Computed values

Task: estimate the r2SCAN+rVV10 result for Ca<sub>3</sub>Cl<sub>3</sub>Sb in #221.
Answer: formation energy per atom -2.2 eV per atom